Crystal & Space group & System & Method & Remark & Result \\
\hline
Y3Ni8Ag & Cm & neutral Ni vacancy (site 3 of 4), 36-atom cell & r2SCAN & - & N(E) within ~0.4 eV of EF 0.790 states/eV per atom \\
monoclinic La6CN2O3 & C2/m & F_O (site 1 of 2), 11.1% F doping & r2SCAN+D3(BJ)-ATM & - & N(E) within ~0.4 eV of EF 0.265 states/eV per atom \\
tetragonal Y2ZrSb3 & I4/mmm & Pb_Sb (next to 2 Y and 4 Zr), sublattice concentration 1/15 & PBEsol & - & N(E) within ~0.4 eV of EF 0.367 states/eV per atom \\
UFe8Al4 & C2/m & neutral Al-on-Fe antisite (site 2 of 2), 26-atom cell & r2SCAN & doubtful & N(E) within ~0.4 eV of EF 0.605 states/eV per atom; spin polarization near the Fermi level -27.94 %; total magnetization of the cell 25.09 μ_B; maximum local spin moment 2.746 μ_B \\
ScPdGa4 & P21/m & - & PBEsol & - & N(E) within ~0.4 eV of EF 0.304 states/eV per atom \\
tetragonal Sr2Rh4Sn3Sb & P-4m2 & neutral Sb_Rh (site 2 of 3), supercell size: 30 atoms & HSE06 & - & N(E) within ~0.4 eV of EF 0.406 states/eV per atom \\
trigonal Hf3TaSe8 & P-3m1 & neutral V_Hf (site 2 of 2), supercell size: 36 atoms & rVV10 & - & N(E) within ~0.4 eV of EF 0.467 states/eV per atom \\
orthorhombic LaCu10In & Pmmm & neutral V_Cu (site 2 of 5), supercell size: 24 atoms & SCAN+rVV10 & - & N(E) within ~0.4 eV of EF 0.390 states/eV per atom \\
rhombohedral CaZrP2 & R-3m & Sc_Zr, sublattice concentration 1/7 & r2SCAN+D3(BJ)-ATM & - & N(E) within ~0.4 eV of EF 0.178 states/eV per atom \\
cubic Hf6Zr2N & Fm-3m & neutral V_Hf, supercell size: 36 atoms & TPSS & - & N(E) within ~0.4 eV of EF 1.056 states/eV per atom \\
cubic ScTaFe4 & F-43m & neutral Ta_Sc, supercell size: 24 atoms & optB86b-vdW & - & N(E) within ~0.4 eV of EF 1.031 states/eV per atom; spin polarization near the Fermi level -12.18 %; total magnetization of the cell 25.36 μ_B; maximum local spin moment 1.842 μ_B \\
orthorhombic LaNi4Si & Cmmm & neutral V_La, supercell size: 36 atoms & PBEsol & - & N(E) within ~0.4 eV of EF 0.659 states/eV per atom \\
tetragonal Pt5AgSi & P4/mmm & - & HSE06 & - & N(E) within ~0.4 eV of EF 0.543 states/eV per atom \\
Fe6Co3Pt4Ni3 & Cmmm & - & HSEsol & - & N(E) within ~0.4 eV of EF 0.247 states/eV per atom; spin polarization near the Fermi level -38.06 %; maximum local spin moment 3.447 μ_B \\
Hf3Zr3Co4Si6 & Amm2 & Au substituting for Co (site 2 of 2), 1 in 12 & HSE06 & - & N(E) within ~0.4 eV of EF 0.449 states/eV per atom \\
tetragonal Ca3ZrPd4 & P4/mmm & Hf_Zr, sublattice concentration 1/4 & r2SCAN+SOC & - & N(E) within ~0.4 eV of EF 0.465 states/eV per atom \\
rhombohedral VMn3Se6 & R3 & - & PBEsol & not the ground state; doubtful & N(E) within ~0.4 eV of EF 0.777 states/eV per atom; spin polarization near the Fermi level -15.12 %; maximum local spin moment 2.905 μ_B \\
hexagonal Sc2TeS & P63/mmc & - & HSE06 & - & N(E) within ~0.4 eV of EF 0.303 states/eV per atom \\
tetragonal La2AgZn4Ge3 & P-4m2 & neutral V_Zn (site 1 of 3), supercell size: 30 atoms & vdW-DF2 & - & N(E) within ~0.4 eV of EF 0.358 states/eV per atom \\
monoclinic Y4GaAsS2 & P2/m & Cl_S (site 2 of 2), sublattice concentration 1/8 & PBEsol & - & N(E) within ~0.4 eV of EF 0.349 states/eV per atom \\
trigonal HfZrTi4N6 & P3m1 & - & SOGGA & - & N(E) within ~0.4 eV of EF 0.396 states/eV per atom \\
cubic Ca3AlO & Pm-3m & - & GAM & - & N(E) within ~0.4 eV of EF 0.495 states/eV per atom \\
RhPd3Te6 & R3 & neutral H interstitial, 30-atom cell & PBEsol & - & N(E) within ~0.4 eV of EF 0.522 states/eV per atom \\
Y2PtSi & Amm2 & neutral Pt vacancy, 24-atom cell & HSE06 & - & N(E) within ~0.4 eV of EF 0.421 states/eV per atom \\
trigonal Ru2Co3Ni5 & P3m1 & - & AM05 & - & N(E) within ~0.4 eV of EF 1.239 states/eV per atom; spin polarization near the Fermi level -38.99 %; maximum local spin moment 1.822 μ_B \\
ScNiSn & F-43m & Au substituting for Ni, 1 in 8 & r2SCAN & - & N(E) within ~0.4 eV of EF 0.806 states/eV per atom \\
monoclinic Y6PAs5 & C2/m & Ba_Y (site 1 of 2), sublattice concentration 1/18 & HSE06 & - & N(E) within ~0.4 eV of EF 0.120 states/eV per atom \\
tetragonal Ag3Cu2 & P4mm & Pd_Cu (site 4 of 4), sublattice concentration 1/16 & r2SCAN+SOC & - & N(E) within ~0.4 eV of EF 0.271 states/eV per atom \\
tetragonal Ti2Pt2NiCuZn2 & P-4m2 & neutral V_Zn, supercell size: 32 atoms & OFR2 & - & N(E) within ~0.4 eV of EF 0.711 states/eV per atom \\
rhombohedral NiCu & R-3m & - & MS-PBEl & - & N(E) within ~0.4 eV of EF 0.795 states/eV per atom; spin polarization near the Fermi level -45.11 %; maximum local spin moment 0.681 μ_B \\
monoclinic ScTi5Co6 & C2/m & Zr_Ti (site 2 of 3), sublattice concentration 1/10 & r2SCAN & - & N(E) within ~0.4 eV of EF 0.534 states/eV per atom; spin polarization near the Fermi level 59.13 %; maximum local spin moment 1.391 μ_B \\
tetragonal Zr10AlSnSb4 & I422 & - & r2SCAN+SOC & - & N(E) within ~0.4 eV of EF 0.681 states/eV per atom \\